First-principles data

TaMnRu2 [P4/mmm] / r²SCAN / states at the Fermi level per eV per atom of its element (Ta 5d): 0.16 / states at the Fermi level per eV per atom of its element (Mn 3d): 0.31 / states at the Fermi level per eV per atom of its element (Ru 4d): 0.47
As3 Hf2 Ni3 [#62] / r²SCAN / volume: 15.1 Å³ per atom